First-principles data

Task: estimate the r2SCAN result for an O atom (bonded to 2 Ga and 1 Zn; 3.33 Å from the defect) at interstitial H (charge -1; as a hydroxyl; nearest metals Zn at 2.4 Å, Ga at 2.6 Å, In at 2.6 Å, In at 2.7 Å and Ga at 2.9 Å) in a-InGaZnO<sub>4</sub> (low density, 5.24 g/cc) (remark: not checked against measurements; a learned potential made the glass; metals trap two of the electrons, and in HSE06 such forms are almost never as stable as charge +1; without the cell's charged background, about 0.2 eV higher per unit of positive charge; with the core hole its sign may differ).
Answer: initial-state O 1s binding-energy shift (relative to its element's mean in the defect-free film) -0.06 eV and initial-state O 1s binding-energy shift (relative to the same atom without the defect) 0.01 eV